First-principles data

Crystal	Symmetry	Case	Method	Result	measured
LuHf<sub>2</sub>ZrN<sub>5</sub>	Cmcm, orthorhombic	-	r2SCAN	shear modulus G 124 GPa; Young's modulus (Y) 313 GPa	-
SO3	I-42d	(100) surface	r2SCAN	surface energy σ 0.01 J m-2	-
MnO (manganese monoxide)	I-4m2, tetragonal	-	r2SCAN	formation energy per atom -1.91 eV per atom	MnO (cubic, Fm-3m): formation enthalpy = -385 kJ/mol (298 K)
Na<sub>3</sub>Bi<sub>4</sub>Te<sub>8</sub>	P-3m1, trigonal	-	r2SCAN+rVV10	cell volume per atom 32.7 Å3/atom	-